Relaxed structures from a DFT study of these cases:
- a 2-atom Nb cluster on a free monolayer of MoS2, with one top S in 16 missing
- a single Nb adatom on a free monolayer of MoS2, with one top S in 16 missing
- a 3-atom Nb cluster on a free monolayer of MoS2, with one top S in 16 missing
- a 4-atom Nb cluster on a free monolayer of MoS2, with one top S in 16 missing
- a 5-atom Nb cluster on a free monolayer of MoS2, with one top S in 16 missing
- a 6-atom Nb cluster on a free monolayer of MoS2, with one top S in 16 missing

They can include metastable forms and reference structures, such as a clean host or a free molecule. Learned potentials proposed many of the starting structures, and made any amorphous part.

A slab (Mo16NbS31, net moment 1 μB), relaxed in r2SCAN+rVV10 with the first atom held:
48
Lattice="12.6927 0 0 -6.3464 10.9922 0 0 0 21.7" pbc="T T F"
S 1.587 0.916 2.052
S 6.338 9.155 1.907
S 11.107 0.982 1.997
S 4.694 6.359 1.985
S 7.991 6.38 1.997
S 3.094 9.13 1.985
S 4.753 0.912 2.103
S 7.92 0.913 2.09
S 3.178 3.642 2.093
S 0 3.674 2.067
S 6.337 3.655 2.09
S 9.507 3.658 2.082
S -1.578 6.407 2.067
S 1.546 6.389 2.051
S -3.172 9.161 2.052
S -0.017 9.176 2.093
Mo 6.316 7.329 3.439
Mo 4.745 10.05 3.439
Mo 0.007 1.825 3.596
Mo 3.159 1.811 3.648
Mo 9.523 1.817 3.624
Mo -1.591 4.578 3.628
Mo 1.583 4.575 3.63
Mo 4.761 4.59 3.633
Mo 7.922 4.591 3.625
Mo -3.176 7.338 3.596
Mo -0.006 7.328 3.63
Mo 3.154 7.318 3.564
Mo -4.833 10.034 3.56
Mo -1.612 10.075 3.648
Mo 1.596 10.073 3.632
Mo 6.341 1.829 3.657
S 11.168 0.807 5.117
S 7.869 6.521 5.116
S 1.524 0.83 5.166
S 4.743 0.907 5.21
S 7.947 0.907 5.194
S -0.004 3.646 5.172
S 3.17 3.664 5.192
S 6.346 3.681 5.194
S 9.513 3.66 5.181
S -1.604 6.418 5.172
S 1.596 6.418 5.163
S 4.794 6.545 5.152
S -3.279 9.149 5.167
S 3.305 9.124 5.152
S -0.002 9.158 5.192
Nb 5.963 8.939 5.475

A slab (Mo16NbS31, net moment 1 μB), relaxed in r2SCAN+rVV10 with the first atom held:
48
Lattice="12.6927 0 0 -6.3464 10.9922 0 0 0 21.7" pbc="T T F"
S 1.587 0.916 2.052
S 6.333 9.088 1.973
S 11.079 0.918 2.05
S -0.013 3.628 2.117
S -1.592 6.326 2.133
S 1.565 6.326 2.133
S 4.746 6.328 2.118
S 7.919 6.329 2.118
S -3.131 9.044 2.064
S 3.103 9.043 2.062
S -0.013 9.092 2.148
S 4.75 0.847 2.156
S 7.916 0.847 2.156
S 3.182 3.588 2.159
S 6.333 3.588 2.169
S 9.484 3.589 2.159
Mo -4.79 10.02 3.506
Mo 4.762 10.021 3.504
Mo -0.013 1.772 3.629
Mo 6.332 7.329 3.625
Mo 3.152 1.742 3.699
Mo 9.513 1.743 3.698
Mo 6.333 1.756 3.723
Mo -1.603 4.504 3.695
Mo 1.576 4.503 3.695
Mo 4.758 4.519 3.713
Mo 7.908 4.52 3.714
Mo -3.196 7.244 3.663
Mo 3.17 7.243 3.663
Mo -0.013 7.251 3.694
Mo -1.615 9.998 3.69
Mo 1.589 9.998 3.69
S 1.474 0.737 5.218
S 11.191 0.739 5.217
S -0.013 3.572 5.229
S -1.613 6.342 5.238
S 1.586 6.342 5.238
S 4.789 6.426 5.233
S 7.876 6.428 5.233
S -3.312 9.08 5.183
S -0.013 9.085 5.246
S 3.287 9.079 5.183
S 4.731 0.825 5.26
S 7.935 0.825 5.26
S 3.158 3.584 5.257
S 6.333 3.601 5.276
S 9.508 3.585 5.257
Nb 6.325 9.517 5.542

A slab (Mo16NbS31, net moment 1 μB), relaxed in PBEsol with the first atom held:
48
Lattice="12.6927 0 0 -6.3464 10.9922 0 0 0 21.7" pbc="T T F"
S 1.587 0.916 2.052
S 6.337 9.16 1.894
S 11.103 0.991 1.994
S 4.681 6.348 1.971
S 1.529 6.383 2.039
S 7.992 6.379 1.994
S 3.074 9.131 1.971
S 4.752 0.917 2.104
S 7.916 0.916 2.093
S 3.175 3.642 2.091
S -0.009 3.673 2.065
S 6.334 3.657 2.093
S 9.5 3.657 2.088
S -1.588 6.407 2.065
S -3.178 9.167 2.051
S -0.023 9.18 2.091
Mo 6.302 7.328 3.413
Mo 4.733 10.046 3.412
Mo 3.143 7.316 3.536
Mo -4.839 10.036 3.549
Mo 0.005 1.826 3.588
Mo 3.155 1.813 3.64
Mo 9.521 1.814 3.621
Mo -1.597 4.579 3.621
Mo 1.576 4.575 3.616
Mo 4.755 4.593 3.623
Mo 7.914 4.598 3.621
Mo -3.181 7.343 3.588
Mo -0.014 7.329 3.616
Mo -1.617 10.077 3.639
Mo 1.591 10.073 3.623
Mo 6.338 1.832 3.652
S 1.521 0.829 5.149
S 11.172 0.788 5.094
S 1.591 6.42 5.136
S 7.852 6.541 5.094
S 4.782 6.567 5.122
S 3.314 9.11 5.122
S -3.286 9.153 5.148
S 4.739 0.908 5.195
S 7.944 0.905 5.181
S -0.008 3.647 5.154
S 3.164 3.668 5.173
S 6.339 3.687 5.181
S 9.507 3.662 5.166
S -1.61 6.421 5.154
S -0.006 9.157 5.172
Nb 5.921 8.921 5.437

A slab (Mo16NbS31, net moment 1 μB), relaxed in rev-vdW-DF2 with the first atom held:
48
Lattice="12.6927 0 0 -6.3464 10.9922 0 0 0 21.7" pbc="T T F"
S 1.587 0.916 2.052
S 6.336 9.155 1.904
S 11.104 0.98 2
S 1.54 6.386 2.047
S 4.691 6.356 1.983
S 7.986 6.38 2
S 3.089 9.13 1.983
S 4.753 0.913 2.104
S 7.918 0.914 2.093
S 3.176 3.641 2.093
S -0.005 3.671 2.068
S 6.336 3.654 2.093
S 9.504 3.656 2.087
S -1.584 6.406 2.067
S -3.174 9.162 2.052
S -0.019 9.175 2.093
Mo 6.31 7.331 3.452
Mo 4.743 10.045 3.452
Mo 0.005 1.823 3.609
Mo 9.523 1.814 3.64
Mo -1.595 4.576 3.641
Mo 1.58 4.574 3.64
Mo 4.758 4.591 3.644
Mo 7.918 4.593 3.64
Mo -3.179 7.338 3.609
Mo -0.009 7.327 3.64
Mo 3.15 7.316 3.571
Mo -4.834 10.034 3.57
Mo 1.594 10.071 3.643
Mo 3.157 1.811 3.66
Mo 6.339 1.829 3.671
Mo -1.614 10.074 3.66
S 11.169 0.8 5.142
S 7.863 6.526 5.142
S 1.522 0.828 5.19
S 4.741 0.906 5.234
S 7.946 0.904 5.22
S -0.007 3.645 5.196
S 3.167 3.665 5.214
S 6.342 3.683 5.22
S 9.51 3.66 5.206
S -1.607 6.417 5.196
S 1.593 6.417 5.184
S 4.788 6.552 5.174
S -3.282 9.15 5.19
S 3.307 9.117 5.174
S -0.003 9.156 5.214
Nb 5.966 8.942 5.488

A slab (Mo16Nb2S31), relaxed in r2SCAN+rVV10 with the first atom held:
49
Lattice="12.6927 0 0 -6.3464 10.9922 0 0 0 21.7" pbc="T T F"
S 1.587 0.916 2.052
S 11.108 0.986 1.971
S 0.009 3.699 2.007
S 3.183 3.652 2.049
S 6.344 3.664 2.05
S 9.511 3.671 2.032
S -1.562 6.42 2.007
S 1.576 6.418 2.016
S 4.727 6.387 1.971
S 7.985 6.397 1.971
S -0.014 9.193 2.049
S 3.126 9.163 1.972
S 6.373 9.187 1.97
S 4.761 0.928 2.057
S 7.922 0.931 2.05
S -3.183 9.179 2.052
Mo 6.355 7.321 3.449
Mo 4.749 10.105 3.45
Mo 3.179 7.344 3.541
Mo 3.188 1.824 3.614
Mo 6.344 1.842 3.62
Mo 9.527 1.841 3.585
Mo -0.026 1.871 3.563
Mo -1.582 4.595 3.572
Mo 1.589 4.592 3.583
Mo 4.765 4.596 3.592
Mo 7.935 4.6 3.585
Mo -3.162 7.304 3.563
Mo 0.002 7.342 3.583
Mo -4.809 10.059 3.608
Mo -1.596 10.111 3.614
Mo 1.594 10.091 3.593
S 1.503 0.927 5.141
S 11.158 0.854 5.108
S -0.006 3.69 5.129
S 3.177 3.684 5.148
S 9.526 3.68 5.141
S -1.578 6.412 5.129
S 1.607 6.436 5.119
S 4.803 6.511 5.107
S 7.894 6.508 5.109
S -3.214 9.1 5.141
S 0.01 9.171 5.148
S 3.271 9.165 5.109
S 4.757 0.926 5.19
S 7.953 0.925 5.154
S 6.354 3.694 5.153
Nb 6.019 8.977 5.617
Nb -4.955 9.974 6.559

A slab (Mo16Nb2S31, net moment 2 μB), relaxed in r2SCAN+rVV10 with the first atom held:
49
Lattice="12.6927 0 0 -6.3464 10.9922 0 0 0 21.7" pbc="T T F"
S 1.587 0.916 2.052
S 11.091 0.972 2.037
S 4.765 6.429 2.042
S 7.947 6.405 2.042
S 3.155 9.175 2.049
S 6.345 9.172 1.986
S 4.735 0.923 2.087
S 7.92 0.946 2.134
S 0.003 3.684 2.092
S 3.166 3.682 2.082
S 6.345 3.703 2.082
S 9.521 3.673 2.12
S -1.561 6.42 2.092
S 1.595 6.436 2.094
S -3.166 9.188 2.059
S 0.008 9.189 2.121
Mo 6.391 7.375 3.542
Mo 4.79 10.115 3.523
Mo 0.011 1.823 3.615
Mo 3.153 1.842 3.635
Mo 6.283 1.887 3.643
Mo 1.594 4.599 3.646
Mo 4.758 4.615 3.629
Mo -3.178 7.348 3.616
Mo 3.215 7.348 3.617
Mo -4.803 10.041 3.567
Mo 1.616 10.09 3.647
Mo 9.541 1.837 3.654
Mo -1.578 4.596 3.66
Mo 7.929 4.61 3.654
Mo 0.01 7.346 3.66
Mo -1.605 10.095 3.659
S 11.206 0.775 5.205
S 1.554 0.85 5.163
S 4.71 0.938 5.206
S 0.014 3.654 5.191
S 3.172 3.685 5.195
S 6.32 3.723 5.201
S 9.526 3.687 5.241
S -1.596 6.441 5.199
S 1.625 6.441 5.192
S 4.832 6.492 5.154
S 7.91 6.51 5.174
S -3.265 9.158 5.175
S 0.006 9.177 5.24
S 3.376 9.193 5.192
S 7.788 1.023 5.252
Nb 9.503 1.411 6.804
Nb 1.979 10.346 6.8

A slab (Mo16Nb2S31), relaxed in r2SCAN+rVV10 with the first atom held:
49
Lattice="12.6927 0 0 -6.3464 10.9922 0 0 0 21.7" pbc="T T F"
S 1.587 0.916 2.052
S 6.333 9.129 1.933
S 11.084 0.845 2.109
S 6.303 3.532 2.132
S 9.553 3.506 2.128
S 4.672 6.282 2.077
S 7.887 6.301 2.067
S -3.124 8.984 2.071
S 3.09 9.023 2.106
S 4.776 0.813 2.184
S 7.909 0.809 2.201
S -0.017 3.577 2.159
S 3.162 3.563 2.166
S -1.653 6.293 2.189
S 1.511 6.309 2.176
S -0.032 9.042 2.196
Mo 6.282 7.319 3.53
Mo -4.751 9.997 3.465
Mo 7.928 4.456 3.598
Mo 4.768 9.953 3.564
Mo -0.013 1.714 3.67
Mo 3.168 1.719 3.703
Mo 9.52 1.694 3.729
Mo -1.617 4.457 3.719
Mo 1.566 4.471 3.725
Mo 4.754 4.492 3.694
Mo -3.323 7.186 3.694
Mo -0.073 7.216 3.749
Mo 3.149 7.221 3.676
Mo -1.632 9.964 3.715
Mo 1.567 9.959 3.736
Mo 6.344 1.75 3.756
S 1.529 0.728 5.231
S 9.474 3.582 5.243
S -3.364 9.018 5.202
S 3.253 9.037 5.219
S 11.203 0.665 5.283
S 4.736 0.806 5.281
S 7.932 0.799 5.295
S -0.021 3.532 5.257
S 3.173 3.558 5.259
S 6.39 3.721 5.315
S -1.74 6.287 5.28
S 1.561 6.311 5.267
S 4.788 6.338 5.252
S -0.052 9.051 5.293
Nb 7.235 6.269 5.621
Nb 6.592 9.523 5.6
S 7.068 7.917 7.305

A slab (Mo16Nb2S31), relaxed in PBEsol with the first atom held:
49
Lattice="12.6927 0 0 -6.3464 10.9922 0 0 0 21.7" pbc="T T F"
S 1.587 0.916 2.052
S 11.104 0.993 1.969
S 0.007 3.703 2.006
S 9.508 3.672 2.033
S -1.563 6.421 2.006
S 1.571 6.418 2.014
S 4.722 6.382 1.969
S 7.985 6.394 1.969
S 3.115 9.164 1.969
S 6.375 9.192 1.967
S 4.759 0.93 2.059
S 7.919 0.934 2.054
S 3.183 3.653 2.051
S 6.342 3.666 2.054
S -3.186 9.184 2.052
S -0.018 9.196 2.051
Mo 6.353 7.32 3.433
Mo 4.743 10.109 3.433
Mo 3.176 7.345 3.529
Mo 3.185 1.824 3.608
Mo 6.342 1.845 3.616
Mo 9.526 1.844 3.579
Mo -0.029 1.872 3.554
Mo -1.585 4.596 3.563
Mo 1.587 4.593 3.574
Mo 4.762 4.598 3.588
Mo 7.934 4.603 3.58
Mo -3.166 7.306 3.554
Mo -0.002 7.344 3.574
Mo -4.809 10.063 3.6
Mo -1.6 10.113 3.609
Mo 1.59 10.092 3.587
S 11.161 0.848 5.089
S 1.499 0.927 5.125
S 7.952 0.927 5.14
S -0.009 3.691 5.112
S 3.174 3.686 5.133
S 6.352 3.697 5.14
S 9.526 3.683 5.127
S -1.581 6.414 5.112
S 1.605 6.438 5.101
S 4.802 6.52 5.086
S 7.889 6.516 5.089
S -3.221 9.101 5.125
S 0.006 9.172 5.133
S 3.275 9.166 5.086
S 4.754 0.928 5.177
Nb 6.011 8.982 5.584
Nb -4.968 9.972 6.516

A slab (Mo16Nb2S31), relaxed in rev-vdW-DF2 with the first atom held:
49
Lattice="12.6927 0 0 -6.3464 10.9922 0 0 0 21.7" pbc="T T F"
S 1.587 0.916 2.052
S 7.922 0.939 2.048
S 11.107 0.988 1.97
S 0.009 3.703 2.007
S 3.182 3.659 2.047
S 6.345 3.671 2.048
S 9.51 3.677 2.03
S -1.564 6.428 2.006
S 1.572 6.422 2.015
S 4.728 6.392 1.969
S 7.981 6.404 1.969
S -0.015 9.197 2.046
S 3.125 9.169 1.969
S 6.375 9.194 1.971
S 4.764 0.937 2.051
S -3.19 9.189 2.051
Mo 3.178 7.349 3.548
Mo 6.353 7.328 3.461
Mo 4.747 10.109 3.462
Mo 3.189 1.829 3.621
Mo 6.345 1.849 3.63
Mo 9.529 1.848 3.595
Mo -0.027 1.873 3.574
Mo -1.583 4.601 3.581
Mo 1.588 4.596 3.594
Mo 4.765 4.602 3.602
Mo 7.936 4.608 3.595
Mo -3.166 7.313 3.573
Mo -0.001 7.348 3.593
Mo -4.81 10.065 3.626
Mo -1.597 10.118 3.62
Mo 1.593 10.096 3.601
S 11.159 0.858 5.131
S 1.606 6.442 5.139
S 4.798 6.516 5.129
S 7.893 6.516 5.131
S 3.267 9.168 5.129
S 1.508 0.939 5.166
S 4.757 0.932 5.21
S 7.953 0.93 5.174
S -0.008 3.693 5.151
S 3.178 3.688 5.168
S 6.354 3.701 5.175
S 9.527 3.686 5.162
S -1.582 6.418 5.15
S -3.208 9.108 5.166
S 0.007 9.179 5.168
Nb 6.018 8.985 5.641
Nb -4.955 9.98 6.586

A slab (Mo16Nb3S31, net moment 1 μB), relaxed in r2SCAN+rVV10 with the first atom held:
50
Lattice="12.6927 0 0 -6.3464 10.9922 0 0 0 21.7" pbc="T T F"
S 1.587 0.916 2.052
S 4.805 0.839 2.124
S 3.208 3.593 2.135
S 1.566 6.297 2.111
S -3.084 9.004 2.052
S 0.046 9.07 2.135
S 7.968 0.832 2.186
S 11.105 0.793 2.206
S -0.014 3.564 2.155
S 6.382 3.581 2.186
S 9.514 3.557 2.205
S -1.591 6.294 2.155
S 4.791 6.334 2.173
S 7.916 6.317 2.206
S 3.211 9.071 2.174
S 6.34 9.053 2.165
Mo -4.667 10.026 3.492
Mo 0.009 1.733 3.703
Mo 3.196 1.744 3.663
Mo 6.364 1.738 3.727
Mo -1.58 4.479 3.731
Mo 1.591 4.477 3.69
Mo 4.779 4.481 3.723
Mo -3.165 7.23 3.704
Mo 0.003 7.228 3.69
Mo 3.145 7.208 3.667
Mo -1.561 9.984 3.662
Mo 1.6 9.987 3.724
Mo 9.537 1.731 3.767
Mo 7.945 4.49 3.768
Mo 6.352 7.277 3.768
Mo 4.808 9.951 3.768
S 1.602 0.769 5.195
S 4.758 0.811 5.238
S 3.175 3.547 5.246
S 1.566 6.297 5.241
S -3.204 9.092 5.196
S -0.012 9.064 5.246
S 7.938 0.811 5.299
S 11.169 0.764 5.339
S 0.021 3.561 5.262
S 6.348 3.565 5.299
S 9.545 3.574 5.319
S -1.575 6.326 5.262
S 4.673 6.336 5.264
S 7.923 6.386 5.339
S 3.154 8.967 5.265
Nb 6.937 9.397 5.846
Nb 5.979 7.401 6.967
Nb 4.73 9.567 6.969

A slab (Mo16Nb3S31, net moment 1 μB), relaxed in r2SCAN+rVV10 with the first atom held:
50
Lattice="12.6927 0 0 -6.3464 10.9922 0 0 0 21.7" pbc="T T F"
S 1.587 0.916 2.052
S 4.82 0.838 2.125
S 3.208 3.592 2.132
S 1.583 6.303 2.132
S -3.06 8.998 2.05
S 0.071 9.065 2.145
S 7.981 0.827 2.194
S 11.113 0.781 2.231
S -0.012 3.564 2.168
S 6.397 3.58 2.189
S 9.517 3.558 2.225
S -1.583 6.292 2.172
S 4.789 6.336 2.185
S 7.915 6.324 2.228
S 3.231 9.066 2.2
S 6.347 9.051 2.177
Mo -4.639 10.024 3.477
Mo 0.024 1.728 3.715
Mo 3.202 1.742 3.659
Mo 6.376 1.738 3.733
Mo -1.576 4.479 3.749
Mo 1.599 4.475 3.699
Mo 4.785 4.469 3.715
Mo -3.16 7.244 3.714
Mo 0.013 7.228 3.705
Mo 3.161 7.209 3.696
Mo -1.541 9.982 3.664
Mo 1.621 9.991 3.736
Mo 9.533 1.722 3.779
Mo 7.937 4.492 3.783
Mo 6.342 7.277 3.78
Mo 4.822 9.936 3.796
S 1.617 0.755 5.191
S 4.766 0.811 5.234
S 3.183 3.537 5.245
S -3.179 9.105 5.197
S 7.941 0.81 5.317
S 0.033 3.559 5.272
S 6.346 3.562 5.308
S 9.541 3.573 5.328
S -1.573 6.332 5.273
S 1.572 6.292 5.258
S 4.672 6.287 5.299
S 3.164 8.967 5.319
S 0.004 9.067 5.255
S 11.179 0.771 5.355
S 7.909 6.408 5.366
Nb 6.979 9.354 5.859
Nb 4.807 9.671 6.94
Nb 6.028 7.36 6.957

A slab (Mo16Nb3S31, net moment 1 μB), relaxed in r2SCAN+rVV10 with the first atom held:
50
Lattice="12.6927 0 0 -6.3464 10.9922 0 0 0 21.7" pbc="T T F"
S 1.587 0.916 2.052
S 4.787 0.843 2.125
S -0.013 3.62 2.099
S 3.177 3.597 2.104
S 6.366 3.579 2.126
S 9.516 3.574 2.141
S -1.59 6.348 2.123
S 1.561 6.348 2.099
S 4.703 6.314 2.052
S 7.969 6.314 2.073
S -3.127 9.08 2.073
S 0.02 9.111 2.141
S 6.336 9.101 2.091
S 7.959 0.836 2.152
S 11.129 0.802 2.184
S 3.227 9.1 2.184
Mo 6.328 7.22 3.546
Mo -4.731 10.047 3.546
Mo 0.033 1.803 3.66
Mo 3.179 1.767 3.654
Mo 6.363 1.757 3.698
Mo 9.527 1.755 3.712
Mo -1.591 4.518 3.68
Mo 1.58 4.518 3.658
Mo 4.762 4.509 3.654
Mo 7.927 4.514 3.681
Mo 3.158 7.215 3.66
Mo -3.183 7.269 3.659
Mo -0.005 7.265 3.68
Mo -1.589 10.016 3.681
Mo 1.6 10.01 3.712
Mo 4.855 9.956 3.768
S 1.57 0.817 5.192
S 4.753 0.858 5.231
S 0.01 3.62 5.227
S 3.174 3.598 5.213
S 6.337 3.601 5.231
S 9.518 3.608 5.244
S 1.574 6.327 5.227
S -1.602 6.356 5.224
S 4.781 6.378 5.192
S 7.895 6.405 5.247
S -3.243 9.098 5.247
S -0.008 9.091 5.244
S 7.951 0.841 5.272
S 11.196 0.881 5.252
S 3.192 9.002 5.252
Nb 6.965 8.737 5.694
Nb 4.665 10.066 6.887
Nb 6.226 9.165 8.058

A slab (Mo16Nb3S31, net moment 1 μB), relaxed in r2SCAN+rVV10 with the first atom held:
50
Lattice="12.6927 0 0 -6.3464 10.9922 0 0 0 21.7" pbc="T T F"
S 1.587 0.916 2.052
S 7.894 1.041 1.926
S 11.123 0.995 1.932
S 3.09 9.13 1.937
S 6.356 9.152 1.91
S 6.306 3.727 2.044
S 9.529 3.696 2.024
S -1.564 6.409 2.03
S 7.968 6.415 1.971
S -0.104 9.126 1.967
S -3.206 9.195 2.021
S 4.719 0.945 2.051
S 0.039 3.677 2.07
S 3.179 3.689 2.091
S 1.623 6.445 2.12
S 4.712 6.483 2.082
Mo 4.714 10.061 3.361
Mo 1.502 10.164 3.381
Mo 9.522 1.828 3.52
Mo 6.401 7.401 3.497
Mo -0.004 1.811 3.588
Mo 3.157 1.838 3.635
Mo 6.323 1.874 3.574
Mo -1.577 4.586 3.596
Mo 1.609 4.585 3.649
Mo 4.755 4.627 3.628
Mo 7.932 4.606 3.578
Mo -3.169 7.344 3.56
Mo -0.011 7.359 3.598
Mo -4.833 10.029 3.56
Mo -1.616 10.094 3.588
Mo 3.185 7.481 3.665
S 11.102 0.725 5.106
S 7.947 0.894 5.071
S 9.52 3.64 5.114
S 6.361 3.688 5.149
S -1.6 6.432 5.135
S 7.944 6.483 5.1
S -3.245 9.149 5.134
S 0.092 9.217 5.098
S 1.525 0.837 5.151
S 4.76 0.922 5.152
S -0.012 3.641 5.16
S 3.187 3.681 5.203
S 1.588 6.482 5.192
S 4.895 6.524 5.285
Nb 5.549 8.957 5.692
Nb 3.058 9.797 5.655
Nb 3.285 7.56 6.664
S 4.361 9.318 7.875

A slab (Mo16Nb3S31, net moment 1 μB), relaxed in PBEsol with the first atom held:
50
Lattice="12.6927 0 0 -6.3464 10.9922 0 0 0 21.7" pbc="T T F"
S 1.587 0.916 2.052
S 4.809 0.834 2.129
S 3.211 3.59 2.138
S 1.56 6.286 2.107
S -3.077 8.995 2.052
S 0.05 9.065 2.138
S 7.972 0.826 2.196
S 11.1 0.786 2.215
S 9.507 3.547 2.213
S -0.013 3.555 2.154
S 6.384 3.578 2.196
S -1.592 6.289 2.154
S 4.796 6.326 2.179
S 7.912 6.306 2.215
S 6.333 9.042 2.175
S 3.213 9.069 2.179
Mo -4.664 10.021 3.48
Mo 0.009 1.727 3.698
Mo 3.196 1.741 3.656
Mo 6.364 1.732 3.725
Mo -1.58 4.474 3.72
Mo 1.59 4.469 3.682
Mo 4.777 4.477 3.724
Mo -3.164 7.223 3.698
Mo 0.002 7.221 3.682
Mo 3.139 7.198 3.657
Mo -1.559 9.976 3.656
Mo 1.601 9.977 3.723
Mo 9.54 1.725 3.773
Mo 7.946 4.486 3.773
Mo 6.351 7.265 3.77
Mo 4.803 9.946 3.77
S 1.603 0.755 5.175
S 4.755 0.803 5.224
S 3.17 3.539 5.233
S 0.02 3.557 5.246
S -1.574 6.317 5.246
S 1.562 6.287 5.224
S -3.209 9.089 5.175
S -0.014 9.055 5.233
S 7.936 0.802 5.291
S 11.177 0.76 5.328
S 6.345 3.558 5.291
S 9.551 3.572 5.31
S 4.658 6.336 5.253
S 7.928 6.386 5.328
S 3.152 8.944 5.253
Nb 6.952 9.399 5.819
Nb 5.979 7.402 6.902
Nb 4.736 9.556 6.902

A slab (Mo16Nb3S31, net moment 1 μB), relaxed in rev-vdW-DF2 with the first atom held:
50
Lattice="12.6927 0 0 -6.3464 10.9922 0 0 0 21.7" pbc="T T F"
S 1.587 0.916 2.052
S 4.804 0.846 2.122
S 3.209 3.603 2.134
S 1.566 6.305 2.11
S -3.093 9.021 2.051
S 0.046 9.079 2.134
S 7.969 0.84 2.187
S 11.101 0.795 2.209
S -0.014 3.573 2.151
S 6.381 3.59 2.187
S 9.511 3.564 2.205
S -1.59 6.303 2.15
S 4.797 6.345 2.181
S 7.907 6.326 2.208
S 3.217 9.083 2.181
S 6.33 9.056 2.177
Mo -4.675 10.031 3.514
Mo 0.009 1.742 3.71
Mo 6.361 1.745 3.737
Mo 3.193 1.752 3.671
Mo -1.58 4.489 3.738
Mo 1.591 4.485 3.7
Mo 4.777 4.489 3.736
Mo -3.165 7.239 3.708
Mo 0.002 7.237 3.699
Mo 3.143 7.216 3.68
Mo -1.564 9.991 3.671
Mo 1.599 9.994 3.736
Mo 9.537 1.74 3.782
Mo 7.945 4.499 3.781
Mo 6.353 7.282 3.796
Mo 4.805 9.962 3.796
S 1.601 0.78 5.22
S -3.203 9.097 5.219
S 4.754 0.818 5.259
S 7.935 0.82 5.321
S 0.019 3.57 5.283
S 3.171 3.552 5.269
S 6.347 3.571 5.321
S 9.547 3.585 5.342
S -1.578 6.335 5.282
S 1.561 6.303 5.264
S 4.663 6.341 5.292
S 3.146 8.969 5.293
S -0.015 9.072 5.268
S 11.172 0.784 5.364
S 7.936 6.393 5.363
Nb 6.936 9.405 5.88
Nb 5.973 7.406 6.992
Nb 4.723 9.571 6.993

A slab (Mo16Nb3S31, net moment 1 μB), relaxed in PBEsol with the first atom held:
50
Lattice="12.6927 0 0 -6.3464 10.9922 0 0 0 21.7" pbc="T T F"
S 1.587 0.916 2.052
S 4.786 0.835 2.126
S -0.016 3.613 2.097
S 3.176 3.59 2.103
S 6.365 3.572 2.127
S 9.513 3.565 2.14
S -1.594 6.343 2.122
S 1.558 6.341 2.097
S 4.697 6.3 2.052
S 7.97 6.304 2.071
S -3.125 9.072 2.071
S 0.019 9.105 2.14
S 6.326 9.098 2.099
S 7.96 0.827 2.151
S 11.128 0.785 2.191
S 3.234 9.096 2.191
Mo 6.326 7.205 3.532
Mo -4.727 10.045 3.532
Mo 3.177 1.762 3.646
Mo 1.577 4.512 3.646
Mo 4.759 4.502 3.647
Mo 6.363 1.749 3.689
Mo 9.527 1.747 3.705
Mo 0.035 1.799 3.654
Mo -1.592 4.511 3.67
Mo 7.927 4.508 3.675
Mo 3.156 7.204 3.653
Mo -3.187 7.263 3.651
Mo -0.007 7.258 3.67
Mo -1.591 10.007 3.675
Mo 1.6 10.002 3.705
Mo 4.852 9.95 3.776
S 1.569 0.807 5.176
S 4.752 0.851 5.215
S 11.198 0.884 5.24
S 0.01 3.616 5.209
S 3.17 3.592 5.196
S 6.335 3.593 5.215
S 9.518 3.601 5.227
S -1.604 6.349 5.206
S 1.57 6.318 5.209
S 4.781 6.373 5.176
S 7.891 6.396 5.228
S 3.183 8.986 5.24
S -3.244 9.094 5.228
S -0.01 9.083 5.227
S 7.949 0.833 5.256
Nb 6.981 8.721 5.663
Nb 4.69 10.043 6.822
Nb 6.244 9.146 7.977

A slab (Mo16Nb3S31, net moment 1 μB), relaxed in rev-vdW-DF2 with the first atom held:
50
Lattice="12.6927 0 0 -6.3464 10.9922 0 0 0 21.7" pbc="T T F"
S 1.587 0.916 2.052
S 4.786 0.844 2.124
S 7.958 0.836 2.149
S -0.015 3.62 2.098
S 3.176 3.597 2.103
S 6.365 3.579 2.125
S 9.516 3.573 2.139
S -1.591 6.349 2.123
S 1.561 6.348 2.098
S 4.703 6.313 2.052
S 7.967 6.315 2.07
S -3.129 9.08 2.07
S 0.02 9.111 2.139
S 6.332 9.102 2.092
S 11.128 0.796 2.188
S 3.231 9.102 2.187
Mo 6.328 7.22 3.556
Mo -4.732 10.048 3.556
Mo 0.034 1.804 3.671
Mo 3.178 1.767 3.665
Mo 6.363 1.757 3.708
Mo 9.526 1.754 3.722
Mo -1.591 4.517 3.69
Mo 1.578 4.519 3.668
Mo 4.761 4.51 3.665
Mo 7.927 4.515 3.69
Mo 3.157 7.214 3.671
Mo -3.186 7.27 3.669
Mo -0.005 7.265 3.69
Mo -1.59 10.015 3.69
Mo 1.6 10.011 3.722
Mo 4.857 9.954 3.789
S 1.568 0.814 5.216
S 0.01 3.621 5.249
S 3.173 3.598 5.235
S 1.572 6.326 5.249
S -1.604 6.356 5.245
S 4.782 6.381 5.216
S 7.95 0.841 5.293
S 4.751 0.857 5.253
S 11.196 0.889 5.275
S 6.336 3.602 5.253
S 9.517 3.608 5.265
S 7.898 6.4 5.271
S 3.184 8.997 5.275
S -3.237 9.098 5.271
S -0.01 9.092 5.265
Nb 6.976 8.731 5.708
Nb 4.678 10.058 6.898
Nb 6.245 9.153 8.068
